Simulation summary

| formula | case | functional | remark | result |
|---|---|---|---|---|
| low-density non-crystalline InGaZnO4 (mass density 5.53 g/cm³) | Zn atom (bonded to 4 O; 3.49 Å from the defect) at an O vacancy holding one H (charge +1; as H on metal; the missing O was bonded to 2 In, 1 Ga and 1 Zn; nearest metals Ga at 1.7 Å, Zn at 2.0 Å, In at 2.6 Å, In at 2.9 Å and Ga at 3.2 Å) | DFT (r2SCAN) | not checked against measurements; a learned potential made the glass; without the cell's charged background, about 0.2 eV higher per unit of positive charge; with the core hole its sign may differ | initial-state Zn 1s binding energy relative to the average for zinc in the defect-free film 0.03 eV; initial-state chemical shift of the Zn 1s XPS binding energy from the same atom's defect-free value 0.05 eV |
| amorphous oxide of Ga and Zn in the atomic ratio 1:5 | Zn atom (bonded to 4 O; 3.68 Å from the defect) at interstitial H (charge -1; as H on metal; nearest metals Zn at 1.6 Å, Zn at 2.7 Å, Zn at 2.8 Å, Zn at 3.0 Å and Zn at 3.2 Å) | DFT (r2SCAN) | not checked against measurements; a learned potential made the glass; usually not the lowest form at this charge; includes a lasting rearrangement of the glass; without the cell's charged background, about 0.2 eV higher per unit of positive charge; with the core hole its sign may differ | initial-state Zn 1s binding energy relative to the average for zinc in the defect-free film 0.07 eV; initial-state chemical shift of the Zn 1s XPS binding energy from the same atom's defect-free value 0.05 eV |
| amorphous InGaZnO_x (In/Ga/Zn molar ratio 1/3/2) | Zn atom (bonded to 5 O; to 4 O without the defect; 3.62 Å from the defect) at an O vacancy holding one H (charge -1; as H on metal; the missing O was bonded to 3 Ga and 1 Zn; nearest metals Ga at 2.0 Å, Ga at 2.2 Å, Ga at 2.4 Å, Zn at 2.4 Å and Ga at 3.0 Å) | DFT (r2SCAN) | not checked against measurements; a learned potential made the glass; it may ionize in a larger cell; metals trap two of the electrons, and in HSE06 such forms are almost never as stable as charge +1; includes a lasting rearrangement of the glass; without the cell's charged background, about 0.2 eV higher per unit of positive charge; with the core hole its sign may differ | initial-state Zn 1s binding energy relative to the average for zinc in the defect-free film 0.31 eV; initial-state chemical shift of the Zn 1s XPS binding energy from the same atom's defect-free value -0.07 eV |
| amorphous InGaZnO_x (In/Ga/Zn molar ratio 1/1/4) | Zn atom (bonded to 4 O; 3.78 Å from the defect) at an O vacancy (charge +2; the missing O was bonded to 1 Ga and 3 Zn; nearest metals Zn at 2.2 Å, Zn at 2.4 Å, Ga at 2.4 Å, Zn at 2.6 Å and Ga at 3.1 Å) | DFT (r2SCAN) | not checked against measurements; a learned potential made the glass; without the cell's charged background, about 0.2 eV higher per unit of positive charge; with the core hole its sign may differ | initial-state Zn 1s binding energy relative to the average for zinc in the defect-free film -0.01 eV; initial-state chemical shift of the Zn 1s XPS binding energy from the same atom's defect-free value 0.18 eV |
| amorphous In-Ga-Zn oxide (In:Ga:Zn = 1:1:2) | Zn atom (neighbours O at 1.88, 1.93 and 2.16 Å; H at 1.67 Å; nearest metal In at 3.00 Å; 1.67 Å from the defect) at interstitial H (charge -1; as H on metal; nearest metals Zn at 1.7 Å, Zn at 1.9 Å, In at 2.2 Å, Zn at 2.7 Å and Ga at 3.5 Å) | DFT (r2SCAN) | not checked against measurements; a learned potential made the glass; usually not the lowest form at this charge; without the cell's charged background, about 0.2 eV higher per unit of positive charge; with the core hole its sign may differ | initial-state Zn 1s binding energy relative to the average for zinc in the defect-free film 0.41 eV; initial-state chemical shift of the Zn 1s XPS binding energy from the same atom's defect-free value -0.46 eV |
| amorphous In-Ga-Zn oxide (In:Ga:Zn = 5:1:6) | Zn atom (bonded to 4 O; 2.48 Å from the defect) at interstitial H (charge +1; as a hydroxyl; nearest metals Zn at 2.5 Å, In at 2.5 Å, Ga at 2.6 Å, Zn at 2.7 Å and Zn at 3.0 Å) | DFT (r2SCAN) | not checked against measurements; a learned potential made the glass; includes a lasting rearrangement of the glass; without the cell's charged background, about 0.2 eV higher per unit of positive charge; with the core hole its sign may differ | initial-state Zn 1s binding energy relative to the average for zinc in the defect-free film -0.16 eV; initial-state chemical shift of the Zn 1s XPS binding energy from the same atom's defect-free value 0.07 eV |
| amorphous InGaZnO_x (In/Ga/Zn molar ratio 4/1/1) | Zn atom (bonded to 4 O; 3.46 Å from the defect) at an O vacancy (charge 0; the missing O was bonded to 1 In, 1 Ga and 2 Zn; nearest metals Ga at 1.6 Å, In at 1.7 Å, Zn at 2.4 Å, Zn at 2.5 Å and Zn at 3.5 Å) | DFT (r2SCAN) | not checked against measurements; a learned potential made the glass; with the core hole its sign may differ | initial-state Zn 1s binding energy relative to the average for zinc in the defect-free film 0.21 eV; initial-state chemical shift of the Zn 1s XPS binding energy from the same atom's defect-free value 0.01 eV |
| amorphous InGaZnO_x (In/Ga/Zn molar ratio 2/1/3) | Zn atom (bonded to 4 O; 2.56 Å from the defect) at interstitial H (charge -1; as a hydroxyl; nearest metals Zn at 2.4 Å, Zn at 2.6 Å, In at 2.7 Å, In at 2.7 Å and Zn at 2.8 Å) | DFT (r2SCAN) | not checked against measurements; a learned potential made the glass; it may ionize in a larger cell; metals trap two of the electrons, and in HSE06 such forms are almost never as stable as charge +1; includes a lasting rearrangement of the glass; without the cell's charged background, about 0.2 eV higher per unit of positive charge; with the core hole its sign may differ | initial-state Zn 1s binding energy relative to the average for zinc in the defect-free film 0.52 eV; initial-state chemical shift of the Zn 1s XPS binding energy from the same atom's defect-free value 0.20 eV |
| amorphous In-Ga-Zn oxide (In:Ga:Zn = 3:1:2) | Zn atom (bonded to 3 O; to 4 O without the defect; 2.37 Å from the defect) at an O vacancy (charge 0; the missing O was bonded to 1 In, 1 Ga and 2 Zn; nearest metals Ga at 1.8 Å, Zn at 1.9 Å, Zn at 2.4 Å, In at 2.5 Å and In at 3.4 Å) | DFT (r2SCAN) | not checked against measurements; a learned potential made the glass; with the core hole its sign may differ | initial-state Zn 1s binding energy relative to the average for zinc in the defect-free film 1.15 eV; initial-state chemical shift of the Zn 1s XPS binding energy from the same atom's defect-free value 0.66 eV |
| amorphous InGaZnO_x (In/Ga/Zn molar ratio 3/2/1) | Zn atom (bonded to 4 O; 3.89 Å from the defect) at an O vacancy holding one H (charge +1; as H on metal; the missing O was bonded to 2 In and 1 Zn; nearest metals In at 1.9 Å, Zn at 2.3 Å, In at 2.6 Å, Ga at 2.9 Å and Ga at 3.3 Å) | DFT (r2SCAN) | not checked against measurements; a learned potential made the glass; includes a lasting rearrangement of the glass; without the cell's charged background, about 0.2 eV higher per unit of positive charge; with the core hole its sign may differ | initial-state Zn 1s binding energy relative to the average for zinc in the defect-free film 0.68 eV; initial-state chemical shift of the Zn 1s XPS binding energy from the same atom's defect-free value 0.17 eV |
| amorphous In-Ga-Zn oxide (In:Ga:Zn = 1:3:6) | Zn atom (neighbours O at 1.90, 1.95, 1.97 and 2.10 Å; nearest metal Zn at 2.75 Å), defect-free, quenched sample 2 | DFT (r2SCAN) | not checked against measurements; a learned potential made the glass | initial-state Zn 1s binding energy relative to the average for zinc in the defect-free film 0.09 eV |
| amorphous oxide of In and Zn in the atomic ratio 1:1 | Zn atom (bonded to 4 O; 3.17 Å from the defect) (the higher in shift of 2 such) at an O vacancy holding two H (charge +2; as one H on metal and a hydroxyl; the missing O was bonded to 3 In and 1 Zn; nearest metals Zn at 1.9 Å, In at 2.2 Å, In at 2.2 Å, In at 2.7 Å and Zn at 3.3 Å) | DFT (r2SCAN) | not checked against measurements; a learned potential made the glass; the structure isn't a minimum in HSE06; without the cell's charged background, about 0.2 eV higher per unit of positive charge; with the core hole its sign may differ | initial-state Zn 1s binding energy relative to the average for zinc in the defect-free film -0.04 eV; initial-state chemical shift of the Zn 1s XPS binding energy from the same atom's defect-free value 0.10 eV |
| amorphous InGaZnO_x (In/Ga/Zn molar ratio 2/1/2) | Zn atom (bonded to 6 O; 2.97 Å from the defect) at interstitial H (charge +1; as a hydroxyl; nearest metals Ga at 2.3 Å, Ga at 2.3 Å, Zn at 2.7 Å, In at 2.8 Å and Zn at 3.0 Å) | DFT (r2SCAN) | not checked against measurements; a learned potential made the glass; without the cell's charged background, about 0.2 eV higher per unit of positive charge; with the core hole its sign may differ | initial-state Zn 1s binding energy relative to the average for zinc in the defect-free film -0.18 eV; initial-state chemical shift of the Zn 1s XPS binding energy from the same atom's defect-free value 0.07 eV |
| amorphous In-Ga-Zn oxide (In:Ga:Zn = 4:2:3) | Zn atom (bonded to 4 O and 1 H; to 4 O without the defect; 2.17 Å from the defect) at an O vacancy holding two H (charge 0; as two H on metals; the missing O was bonded to 3 In; nearest metals In at 1.9 Å, In at 2.2 Å, In at 2.3 Å, Zn at 2.9 Å and Zn at 3.2 Å) | DFT (r2SCAN) | not checked against measurements; a learned potential made the glass; with the core hole its sign may differ | initial-state Zn 1s binding energy relative to the average for zinc in the defect-free film 0.15 eV; initial-state chemical shift of the Zn 1s XPS binding energy from the same atom's defect-free value -0.12 eV |
| amorphous InGaZnO_x (In/Ga/Zn molar ratio 1/4/1) | Zn atom (bonded to 5 O; 3.76 Å from the defect) at an O vacancy (charge 0; the missing O was bonded to 1 In and 2 Ga; nearest metals Ga at 1.6 Å, Ga at 1.7 Å, In at 2.0 Å, Ga at 3.0 Å and Ga at 3.3 Å) | DFT (r2SCAN) | not checked against measurements; a learned potential made the glass; with the core hole its sign may differ | initial-state Zn 1s binding energy relative to the average for zinc in the defect-free film 0.69 eV; initial-state chemical shift of the Zn 1s XPS binding energy from the same atom's defect-free value 0.06 eV |
| amorphous oxide of In and Zn in the atomic ratio 1:2 | Zn atom (bonded to 4 O; 3.16 Å from the defect) at interstitial H (charge +1; as a hydroxyl; nearest metals Zn at 2.3 Å, In at 2.6 Å, In at 2.8 Å, In at 2.9 Å and Zn at 3.2 Å) | DFT (r2SCAN) | not checked against measurements; a learned potential made the glass; without the cell's charged background, about 0.2 eV higher per unit of positive charge; with the core hole its sign may differ | initial-state Zn 1s binding energy relative to the average for zinc in the defect-free film 0.31 eV; initial-state chemical shift of the Zn 1s XPS binding energy from the same atom's defect-free value 0.27 eV |